Computed values

1. hexagonal Nb2TaP3 [P-6m2], neutral vacancy on the P sublattice (next to 6 Nb), 24-atom cell, from the pure elements: DFT (PBE) defect formation enthalpy ΔH_f 4.11 eV
2. Pu2C3-type La2C3, neutral vacancy on the La sublattice, 40-atom cell, La-rich: r2SCAN+D3(BJ) defect formation enthalpy ΔH_f 2.29 eV
3. orthorhombic MoWTa2S8 [Pmm2], neutral Ta interstitial, 24-atom cell, from the pure elements: MACE-MPA-0 (machine-learned potential) (remark: doubtful: it includes the strain energy of another functional's geometry) defect formation enthalpy ΔH_f 0.36 eV
4. orthorhombic PtPdSTe [Pmm2], neutral Pd-on-Pt antisite defect, 32-atom cell, from the pure elements: DFT (PBE) (remark: doubtful: it includes the strain energy of another functional's geometry) defect formation enthalpy ΔH_f -0.16 eV
5. monoclinic Al3Ga4As7 [Cm], neutral vacancy on the Al sublattice (site 1 of 3), 42-atom cell, from the pure elements: DFT-LDA (remark: doubtful: it includes the strain energy of another functional's geometry) defect formation enthalpy ΔH_f 4.21 eV
6. orthorhombic GaLiNa2As2 [Cmce], neutral vacancy on the As sublattice (site 2 of 2), 24-atom cell, from the pure elements: DFT (PBE) defect formation enthalpy ΔH_f 2.28 eV
7. monoclinic Zr5CN4 [C2/m], neutral vacancy on the N sublattice (site 2 of 2), 30-atom cell, from the pure elements: DFT (PBEsol) defect formation enthalpy ΔH_f 3.45 eV
8. In2Al3N5 [R-3m], neutral N vacancy (site 3 of 3), 40-atom cell, from the pure elements: DFT (PBE) (remark: doubtful) defect formation enthalpy ΔH_f 4.15 eV
9. rhombohedral ordered ZnS0.5Se0.5 [R3m], neutral vacancy on the S sublattice, 28-atom cell, from the pure elements: MACE-MPA-0+D3(BJ) (machine-learned potential) defect formation enthalpy ΔH_f 3.97 eV
10. In5GaAs5Sb [P3m1], neutral Ga vacancy, 48-atom cell, from the pure elements: DFT (PBEsol) defect formation enthalpy ΔH_f 2.86 eV
11. cubic ordered Nb3Al0.5Ga0.5 [Pm-3], neutral vacancy on the Al sublattice, 32-atom cell, from the pure elements: r2SCAN+rVV10+SOC (remark: doubtful: it includes the strain energy of another functional's geometry) defect formation enthalpy ΔH_f 4.24 eV
12. rhombohedral ZnMgSi2O6 [R3], neutral Zn-on-Mg antisite defect, 40-atom cell, from the pure elements: DFT (PBE) (remark: doubtful: it includes the strain energy of another functional's geometry) defect formation enthalpy ΔH_f 2.76 eV
13. CuAu-type In0.5Ga0.5P, neutral vacancy on the Ga sublattice, 32-atom cell, from the pure elements: MS2 (remark: doubtful: it includes the strain energy of another functional's geometry) defect formation enthalpy ΔH_f 4.84 eV
14. rhombohedral Y2O3 [R-3c], neutral H interstitial, 30-atom cell, Y-rich: DFT-LDA defect formation enthalpy ΔH_f 2.10 eV
15. rhombohedral BAlP2 [R3m], neutral B-on-Al antisite defect, 28-atom cell, from the pure elements: DFT (PBE) (remark: doubtful: it includes the strain energy of another functional's geometry) defect formation enthalpy ΔH_f -0.02 eV
16. monoclinic BiSb3Se3Te3 [Cm], neutral vacancy on the Se sublattice (next to 6 Sb), 30-atom cell, from the pure elements: DFT-LDA (remark: doubtful: it includes the strain energy of another functional's geometry) defect formation enthalpy ΔH_f 2.13 eV
17. C15 Rh2Y, neutral Y-on-Rh antisite defect, 24-atom cell, Y-rich: DFT (PBEsol) defect formation enthalpy ΔH_f 0.65 eV
18. spinel In2CdO4 [Fd-3m], neutral vacancy on the Cd sublattice, 28-atom cell, from the pure elements: DFT (PBE) defect formation enthalpy ΔH_f 5.50 eV
19. tetragonal TaZr2C2N [I4/mmm], neutral H interstitial, 30-atom cell, from the pure elements: DFT (PBEsol) defect formation enthalpy ΔH_f 1.19 eV
20. monoclinic ordered Mg0.5Zn0.5O [C2/m], neutral Mg-on-Zn antisite defect, 32-atom cell, from the pure elements: r2SCAN meta-GGA (remark: doubtful: it includes the strain energy of another functional's geometry) defect formation enthalpy ΔH_f -2.92 eV
21. trigonal InGaCu2O4 [P-3m1], neutral Ga-on-Cu antisite defect, 32-atom cell, from the pure elements: PET-OMat-S (machine-learned potential) defect formation enthalpy ΔH_f 0.02 eV
22. triclinic Ge2Si [P-1], neutral vacancy on the Si sublattice (next to 4 Ge), 24-atom cell, Ge-rich: DFT (PBE) defect formation enthalpy ΔH_f 2.11 eV
23. rhombohedral NbTaLi2O6 [R3], neutral vacancy on the Li sublattice (site 1 of 2), 40-atom cell, from the pure elements: PET-OMat-S (machine-learned potential) defect formation enthalpy ΔH_f 4.15 eV
24. trigonal AlGaNAs [P3m1], neutral vacancy on the As sublattice (next to 3 Al and 1 Ga), 32-atom cell, from the pure elements: r2SCAN meta-GGA defect formation enthalpy ΔH_f 1.90 eV